DFT results

K$_{2}$Ce(PO$_{4}$)$_{2}$ (#141) by r2SCAN + spin-orbit coupling → spin splitting of the valence band 0.00 meV, k-linear spin-splitting coefficient of the valence band 0.00 eV Å, conduction band spin-splitting energy 0.00 meV, linear spin-splitting coefficient of the conduction band 0.00 eV Å
C$_{14}$H$_{10}$CdN$_{6}$Zn (#66) by r2SCAN + spin-orbit coupling → spin splitting of the valence band 0.00 meV, k-linear spin-splitting coefficient of the valence band 0.00 eV Å, conduction band spin-splitting energy 0.00 meV, linear spin-splitting coefficient of the conduction band 0.00 eV Å
MgHTe (#12) by r2SCAN + spin-orbit coupling → spin splitting of the valence band 0.00 meV, k-linear spin-splitting coefficient of the valence band 0.00 eV Å, conduction band spin-splitting energy 0.00 meV, linear spin-splitting coefficient of the conduction band 0.00 eV Å
Na$_{5}$TaS$_{4}$Cl$_{2}$ (#38) by r2SCAN + spin-orbit coupling → spin splitting of the valence band 0.00 meV, conduction band spin-splitting energy 12 meV, linear spin-splitting coefficient of the conduction band 0.14 eV Å
CsRbGeOS$_{2}$ (#12) by r2SCAN + spin-orbit coupling → spin splitting of the valence band 0.00 meV, k-linear spin-splitting coefficient of the valence band 0.00 eV Å, conduction band spin-splitting energy 0.00 meV, linear spin-splitting coefficient of the conduction band 0.00 eV Å
Ba$_{2}$ZrSe$_{4}$ (#11) by r2SCAN + spin-orbit coupling → spin splitting of the valence band 0.00 meV, k-linear spin-splitting coefficient of the valence band 0.00 eV Å, conduction band spin-splitting energy 0.00 meV, linear spin-splitting coefficient of the conduction band 0.00 eV Å
Nb$_{2}$Sb$_{2}$S$_{7}$ (#44) by r2SCAN + spin-orbit coupling → spin splitting of the valence band 24 meV, conduction band spin-splitting energy 0.00 meV, linear spin-splitting coefficient of the conduction band 0.12 eV Å
CaSn$_{2}$S$_{5}$ (#2) by r2SCAN + spin-orbit coupling → spin splitting of the valence band 0.00 meV, k-linear spin-splitting coefficient of the valence band 0.00 eV Å, conduction band spin-splitting energy 0.00 meV, linear spin-splitting coefficient of the conduction band 0.00 eV Å
Mg2SnSiN4 (I-42m) by r2SCAN + spin-orbit coupling → spin splitting of the valence band 0.00 meV, conduction band spin-splitting energy 0.00 meV
BaCaCdBr$_{6}$ (#163) by r2SCAN + spin-orbit coupling → spin splitting of the valence band 0.00 meV, k-linear spin-splitting coefficient of the valence band 0.00 eV Å, conduction band spin-splitting energy 0.00 meV, linear spin-splitting coefficient of the conduction band 0.00 eV Å
Na$_{3}$VS$_{4}$ (#114) by r2SCAN + spin-orbit coupling → spin splitting of the valence band 0.00 meV, conduction band spin-splitting energy 0.00 meV
C18H14N2O2S2 (P21/c) by r2SCAN + spin-orbit coupling → spin splitting of the valence band 0.00 meV, k-linear spin-splitting coefficient of the valence band 0.00 eV Å, conduction band spin-splitting energy 0.00 meV, linear spin-splitting coefficient of the conduction band 0.00 eV Å
Ag$_{3}$Mg$_{2}$P$_{5}$O$_{16}$ (#13) by r2SCAN + spin-orbit coupling → spin splitting of the valence band 0.00 meV, k-linear spin-splitting coefficient of the valence band 0.00 eV Å, conduction band spin-splitting energy 0.00 meV, linear spin-splitting coefficient of the conduction band 0.00 eV Å
Sr$_{2}$ScHO$_{3}$ (#129) by r2SCAN + spin-orbit coupling → spin splitting of the valence band 0.00 meV, k-linear spin-splitting coefficient of the valence band 0.00 eV Å, conduction band spin-splitting energy 0.00 meV, linear spin-splitting coefficient of the conduction band 0.00 eV Å
ZnInAlTe2Se2 (P1) by r2SCAN + spin-orbit coupling → spin splitting of the valence band 13 meV, k-linear spin-splitting coefficient of the valence band 0.33 eV Å, conduction band spin-splitting energy 10 meV, linear spin-splitting coefficient of the conduction band 0.45 eV Å
PtTi$_{3}$S$_{8}$ (#166) by r2SCAN + spin-orbit coupling → spin splitting of the valence band 0.00 meV, k-linear spin-splitting coefficient of the valence band 0.00 eV Å, conduction band spin-splitting energy 0.00 meV, linear spin-splitting coefficient of the conduction band 0.00 eV Å
Na$_{3}$VOS$_{3}$ (#36) by r2SCAN + spin-orbit coupling → spin splitting of the valence band 0.00 meV, conduction band spin-splitting energy 0.00 meV
Mg$_{6}$NiO$_{8}$ (#225) by r2SCAN + spin-orbit coupling → spin splitting of the valence band 0.00 meV, k-linear spin-splitting coefficient of the valence band 0.00 eV Å, conduction band spin-splitting energy 0.00 meV, linear spin-splitting coefficient of the conduction band 0.00 eV Å
Cs$_{4}$Rb$_{2}$Zn$_{2}$O$_{5}$ (#8) by r2SCAN + spin-orbit coupling → spin splitting of the valence band 3 meV, conduction band spin-splitting energy 0.00 meV
CaGa$_{4}$O$_{7}$ (#15) by r2SCAN + spin-orbit coupling → spin splitting of the valence band 0.00 meV, k-linear spin-splitting coefficient of the valence band 0.00 eV Å, conduction band spin-splitting energy 0.00 meV, linear spin-splitting coefficient of the conduction band 0.00 eV Å
Na$_{2}$CaMg(PO$_{4}$)$_{2}$ (#14) by r2SCAN + spin-orbit coupling → spin splitting of the valence band 0.00 meV, k-linear spin-splitting coefficient of the valence band 0.00 eV Å, conduction band spin-splitting energy 0.00 meV, linear spin-splitting coefficient of the conduction band 0.00 eV Å
CsTaOCl$_{4}$ (#5) by r2SCAN + spin-orbit coupling → spin splitting of the valence band 5 meV, conduction band spin-splitting energy 9 meV, linear spin-splitting coefficient of the conduction band 0.10 eV Å
BiSb$_{3}$O$_{9}$ (#11) by r2SCAN + spin-orbit coupling → spin splitting of the valence band 0.00 meV, k-linear spin-splitting coefficient of the valence band 0.00 eV Å, conduction band spin-splitting energy 0.00 meV, linear spin-splitting coefficient of the conduction band 0.00 eV Å
WO$_{3}$N$_{2}$H$_{4}$ (#154) by r2SCAN + spin-orbit coupling → spin splitting of the valence band 11 meV, k-linear spin-splitting coefficient of the valence band 0.09 eV Å, conduction band spin-splitting energy 240 meV